First-principles data

Within DFT (PBE), zinc-blende GaP (space group F-43m) is found to have a bulk elastic modulus of 79 GPa. Experimentally, it has a bulk modulus of 87.4 GPa (zincblende, EXAFS).
lithium orthoantimonate (100) (space group I4/mmm) (6.2-Å-thick slab) was studied in DFT-LDA (remark: doubtful: it includes the strain energy of another functional's geometry), where its surface energy equals 0.93 J/m2.
A vanadium-on-Cr substitution in NaCrSe2 (space group R-3m) (1 out of 7) was studied in DFT (PBE), where its calculated widest DOS gap near the Fermi level E_F equals 0.431 eV and its calculated occupied-unoccupied gap equals 0.000 eV.
Within SCAN, a neutral Zr vacancy in ZrTiS4 (space group P-3m1) (24-atom cell) (remark: doubtful: the moment doesn't fit the electron count, so bands are partly filled on this k-mesh) is found to have a total spin moment m_s of the cell of 3.301 μB and a largest on-site spin moment of 0.371 μB.